Simulation summary

hybrid DFT (HSE06) run on Al4Si2SeS (P1) finished: computed Eg = 0.75 eV